According to (RPA+rSE)@PBEsol//r²SCAN+rVV10, the reaction HCl(g) → HCl(surface, split or whole) on hydroxylated wurtzite ZnO(0001), with 5.6 bridging OH per nm², after adsorbing 7.4 HCl per nm² (1.08 nm² cell) (remark: not checked against measurements; a rebuilt layer, which a real surface needn't reach; the polar slab has an unscreened field) has a mean reaction energy (from zero up to this coverage) of -1.44 eV.
At the RPA@PBEsol//r²SCAN+rVV10 level, the reaction O(surface) + H2S(g) → S(surface) + H2O(g) on initially clean m-HfO<sub>2</sub>(-111) with substitutional S_O at an areal density of 3.1 nm⁻² (1.31 nm² cell) (remark: not checked against measurements) shows a mean reaction energy (from zero up to this coverage) of -0.12 eV.
According to r²SCAN+rVV10, the reaction O(surface) + H2S(g) → S(surface) + H2O(g) on initially bare bixbyite In2O3(111), after replacing 1.7 O per nm² by S (1.78 nm² cell) (remark: not checked against measurements) has a mean reaction energy (from zero up to this coverage) of -1.31 eV and a mean reaction energy (from 0.6 per nm² up to this coverage) of -1.28 eV.
According to rev-vdW-DF2//r²SCAN+rVV10, the reaction NH3(g) → N(surface) + 3/2 H2(g) on NiAl(110) + 17.3 N/nm² (adsorbed on the bare surface) (0.92 nm² cell) (remark: r2SCAN+rVV10 missed its lab check; a rebuilt layer, which a real surface needn't reach) has a mean reaction energy (from zero up to this coverage) of 0.37 eV.